Calculated properties

With r2SCAN meta-GGA, we obtain for RbLiPdAs2 (Cmcm) a total (electronic + ionic) dielectric constant of 24.8. Calculations on K₂Nb₂Si₃O₁₂ (C2/c, monoclinic) with r2SCAN meta-GGA yield a total (electronic + ionic) dielectric constant of 12.3. Calculations on B-Ta2O5 (C2/c) with HSE06 hybrid DFT yield a total (electronic + ionic) dielectric constant of 31.3. In experiments on Ta2O5 (phase not stated), the static permittivity is 26. Calculations on hexagonal La₂O₂S (P3̄m1, trigonal) with r2SCAN meta-GGA yield a total (electronic + ionic) dielectric constant of 16.1. Calculations on BaAl₂O₄ (I4̄, tetragonal) with r2SCAN meta-GGA yield a total (electronic + ionic) dielectric constant of 8.4. Calculations on CsTa(BO₃)₂ (R3̄m, rhombohedral) with r2SCAN meta-GGA yield a total (electronic + ionic) dielectric constant of 9.5. With r2SCAN meta-GGA, we obtain for PbGeS3 (Pnma) a total (electronic + ionic) dielectric constant of 31.3. Calculations on NaLi2TaS4 (I-42m) with r2SCAN meta-GGA yield a total (electronic + ionic) dielectric constant of 7.1. With r2SCAN meta-GGA, we obtain for LuInF₆ (Fm3̄m, cubic) a total (electronic + ionic) dielectric constant of 5.6. With r2SCAN meta-GGA, we obtain for KCuThTeS₂ (Cmcm, orthorhombic) a total (electronic + ionic) dielectric constant of 11.1. With r2SCAN meta-GGA, we obtain for Na₅Li₄Ta₃S₁₂ (Pmn2₁, orthorhombic) a total (electronic + ionic) dielectric constant of 6.6. With r2SCAN meta-GGA, we obtain for CsKV₂S₆ (P1, triclinic) a total (electronic + ionic) dielectric constant of 15.0.